Zn2GaIn3O8 (R-3m, no. 166), +2.4% biaxial strain parallel to (0001), zero out-of-plane strain
functional: PBEsol
energy relative to the unstrained cell: 13.64 meV/atom
mean in-plane stress, positive in tension: 7.804 GPa

LiBi8InTe14 (P2/m, no. 10), -4.5% uniaxial deformation along [010]
functional: GFN1-xTB (tight binding)
energy relative to the unstrained cell: 5.789 meV/atom
uniaxial stress, positive in tension: -1.333 GPa